Task: estimate the scalar-relativistic r2SCAN result for the In–La pair (neutral atoms, isolated) (lowest state found, head-on (180° c.m. scattering), c.m. energies) (remark: not checked against measurements; r2SCAN's free La atom has a configuration that isn't the lowest in CCSD(T)).
Answer: minimum internuclear distance at a collision energy of 1 eV 2.292 Å, minimum internuclear distance at a collision energy of 3 eV 2.131 Å, minimum internuclear distance at a collision energy of 10 eV 1.877 Å, minimum internuclear distance at a collision energy of 30 eV 1.597 Å and minimum internuclear distance at a collision energy of 100 eV 1.265 Å

Q: What does scalar-relativistic LDA give for a free pair of neutral oxygen atoms (lowest state found, head-on (180° c.m. scattering), c.m. energies) (remark: not checked against measurements)?
A: The minimum internuclear distance at a collision energy of 3000 eV is 0.1374 Å.

Task: estimate the scalar-relativistic LDA result for an isolated pair of neutral Sn and Re atoms (lowest electronic state found, head-on collision, by centre-of-mass energy) (remark: not checked against measurements; lacks spin-orbit coupling, which matters here).
Answer: minimum internuclear distance at a collision energy of 1 eV 1.939 Å, minimum internuclear distance at a collision energy of 3 eV 1.873 Å, minimum internuclear distance at a collision energy of 10 eV 1.724 Å, minimum internuclear distance at a collision energy of 30 eV 1.513 Å and minimum internuclear distance at a collision energy of 100 eV 1.237 Å

Task: estimate the scalar-relativistic PBE0 result for an isolated pair of neutral Ba and Bi atoms (lowest electronic state found, head-on collision, by centre-of-mass energy) (remark: not checked against measurements; lacks spin-orbit coupling, which matters here).
Answer: minimum internuclear distance at a collision energy of 1 eV 2.380 Å, minimum internuclear distance at a collision energy of 3 eV 2.242 Å, minimum internuclear distance at a collision energy of 10 eV 1.996 Å, minimum internuclear distance at a collision energy of 30 eV 1.703 Å and minimum internuclear distance at a collision energy of 100 eV 1.361 Å

Task: estimate the scalar-relativistic PBE0 result for the Ni–Sr pair (neutral atoms, isolated) (lowest state found, head-on (180° c.m. scattering), c.m. energies) (remark: not checked against measurements).
Answer: minimum internuclear distance at a collision energy of 1 eV 1.780 Å, minimum internuclear distance at a collision energy of 3 eV 1.650 Å, minimum internuclear distance at a collision energy of 10 eV 1.458 Å, minimum internuclear distance at a collision energy of 30 eV 1.252 Å, minimum internuclear distance at a collision energy of 100 eV 1.008 Å and minimum internuclear distance at a collision energy of 300 eV 0.800 Å

Q: What does scalar-relativistic r2SCAN give for the I–Re pair (neutral atoms, isolated) (lowest state found, head-on (180° c.m. scattering), c.m. energies) (remark: not checked against measurements)?
A: The minimum internuclear distance at a collision energy of 300 eV is 1.012 Å, the minimum internuclear distance at a collision energy of 1000 eV is 0.756 Å and the minimum internuclear distance at a collision energy of 3000 eV is 0.557 Å.

Task: estimate the scalar-relativistic PBE0 result for the Pd–Sb pair (neutral atoms, isolated) (lowest state found, head-on (180° c.m. scattering), c.m. energies) (remark: not checked against measurements).
Answer: minimum internuclear distance at a collision energy of 1 eV 1.966 Å, minimum internuclear distance at a collision energy of 3 eV 1.871 Å, minimum internuclear distance at a collision energy of 10 eV 1.694 Å, minimum internuclear distance at a collision energy of 30 eV 1.481 Å, minimum internuclear distance at a collision energy of 100 eV 1.222 Å and minimum internuclear distance at a collision energy of 300 eV 0.970 Å

Task: estimate the scalar-relativistic LDA result for a free pair of neutral vanadium atoms (lowest state found, head-on (180° c.m. scattering), c.m. energies) (remark: not checked against measurements).
Answer: minimum internuclear distance at a collision energy of 1 eV 1.326 Å, minimum internuclear distance at a collision energy of 3 eV 1.289 Å, minimum internuclear distance at a collision energy of 10 eV 1.202 Å, minimum internuclear distance at a collision energy of 30 eV 1.067 Å, minimum internuclear distance at a collision energy of 100 eV 0.870 Å and minimum internuclear distance at a collision energy of 300 eV 0.686 Å